First-principles data

CNbSiTa in #160, P = 10 GPa by DFT-r2SCAN → unit-cell edge length a 3.117 Å, lattice parameter c 19.25 Å, crystallographic density D_x 9.651 g/cm3, mean distance to the closest neighbouring atom 2.290 Å